DFT results

| Crystal | Case | Functional | Remark | ⁶⁷Zn quadrupolar coupling constant C_Q [MHz] |
|---|---|---|---|---|
| InGaZnO₄ (amorphous, quench rate = 270 K/ps) | Zn atom (bonded to 4 O; to 5 O without the defect; 3.71 Å from the defect) at an O vacancy holding one H (charge +1; as H on metal; the missing O was bonded to 1 In, 1 Ga and 2 Zn; nearest metals Ga at 1.9 Å, In at 2.2 Å, Zn at 2.3 Å, Zn at 2.5 Å and Zn at 3.6 Å) | HSE06 on r2SCAN geometries | such values missed their lab check; a learned potential made the glass; includes a lasting rearrangement of the glass | 21.4 |